HISS gives the (010) surface of Ba2In2Bi2P in C2/m (10.8 Å film) (remark: doubtful) a D(E) averaged from about 0.2 eV below to about 0.2 eV above E<sub>F</sub> of 0.248 states/eV per atom. r²SCAN gives Pd replacing Ag in La<sub>2</sub>AgCu<sub>3</sub> in No. 69 (substituted fraction x = 1/6) a ΔE<sub>sub</sub> of -1.16 eV.